Q: What does DFT-PBE give for a thin (11-20)-oriented layer of NbN (approximately 9 Å thick, with Al on the outermost Nb sites) (remark: doubtful)?
A: The density of states within about 0.2 eV of the Fermi level is 0.152 states/eV per atom.

Q: What does DFT-PBEsol give for a Ni3Cu2(110) slab (space group I4/mmm, no. 139) (t_film = 5.2 Å)?
A: The density of states within about 0.2 eV of the Fermi level is 1.492 states/eV per atom and the spin polarisation near the Fermi level is -73.66 %.

Q: What does DFT-PBE give for the (010) surface of WGeSi (space group Cmmm) (4.0 Å film)?
A: The density of states within about 0.2 eV of the Fermi level is 1.020 states/eV per atom.

Task: estimate the WC result for a TiHfCN(110) slab (space group P4/mmm, no. 123) (t_film = 4.4 Å).
Answer: density of states within about 0.2 eV of the Fermi level 0.333 states/eV per atom

Task: estimate the DFT-PBEsol result for NbCrGe (space group P-62m, no. 189).
Answer: density of states within about 0.2 eV of the Fermi level 0.563 states/eV per atom

Q: What does DFT-PBE give for a PdZnAl4(100) slab (space group I422, no. 97) (t_film = 9.3 Å) (remark: doubtful)?
A: The density of states within about 0.2 eV of the Fermi level is 0.346 states/eV per atom.

Task: estimate the DFT-PBEsol result for GeSiC (space group Imm2, no. 44).
Answer: density of states within about 0.2 eV of the Fermi level 0.113 states/eV per atom

Q: What does DFT (LDA) give for a two-dimensional crystal of ordered FeS0.5Se0.5 (space group P4mm, no. 99) (3 ML) (remark: doubtful)?
A: The density of states within about 0.2 eV of the Fermi level is 0.628 states/eV per atom.

Q: What does rev-vdW-DF2 give for a two-dimensional crystal of NbSe2 (space group P6_3/mmc, no. 194) (3 ML)?
A: The density of states within about 0.2 eV of the Fermi level is 0.901 states/eV per atom.

Q: What does DFT-PBEsol give for the (010) surface of PdAuSn8 (space group C222) (11.5 Å film) (remark: doubtful)?
A: The density of states within about 0.2 eV of the Fermi level is 0.437 states/eV per atom.

Q: What does DFT-PBE give for a two-dimensional crystal of Bi3Se4 (space group R-3m, no. 166) (2 ML)?
A: The density of states within about 0.2 eV of the Fermi level is 0.364 states/eV per atom.

Q: What does DFT (LDA) give for the (11-20) surface of Nb2C (space group P-3m1) (7.8 Å film)?
A: The density of states within about 0.2 eV of the Fermi level is 0.638 states/eV per atom.

Task: estimate the DFT-PBE result for a CdMn3Te4(10-10) slab (space group P-3m1, no. 164) (t_film = 3.7 Å) (remark: not the ground state).
Answer: density of states within about 0.2 eV of the Fermi level 0.472 states/eV per atom, spin polarisation near the Fermi level 43.43 % and largest spin moment on one atom 4.024 μB

Q: What does PBE+rVV10L give for the (10-10) surface of MgAl (space group R-3m) (8.8 Å film)?
A: The density of states within about 0.2 eV of the Fermi level is 0.442 states/eV per atom.

Q: What does DFT-PBE give for a FeCoB2(010) slab (space group P2_1/m, no. 11) (t_film = 6.0 Å)?
A: The density of states within about 0.2 eV of the Fermi level is 0.677 states/eV per atom, the spin polarisation near the Fermi level is -59.64 % and the largest spin moment on one atom is 1.863 μB.

Task: estimate the DFT-r2SCAN result for a rock-salt HfC(001) slab (space group Fm-3m, no. 225) (t_film = 20.9 Å).
Answer: density of states within about 0.2 eV of the Fermi level 0.098 states/eV per atom